Simulation summary

Task: estimate the transition-state theory on ωB97M-V//PBE0-D3(BJ) result for the gas-phase reaction Ta(NtBu)(NEtMe)3 → Ta(NtBu)H(NEtMe)2 + MeN=CHMe (remark: not checked against measurements).
Answer: log10 of the HPL rate constant k∞ in s⁻¹ at 200 °C -7.4, log10 of the HPL rate constant k∞ in s⁻¹ at 300 °C -3.8 and log10 of the HPL rate constant k∞ in s⁻¹ at 400 °C -1.2

Q: What does transition-state theory on PBE0-D3(BJ) give for the gas-phase reaction InCl2(O2CH) → InHCl2 + CO2 (remark: not checked against measurements)?
A: The log10 of the HPL rate constant k∞ in s⁻¹ at 200 °C is -2.9, the log10 of the HPL rate constant k∞ in s⁻¹ at 300 °C is 0.0 and the log10 of the HPL rate constant k∞ in s⁻¹ at 400 °C is 2.1.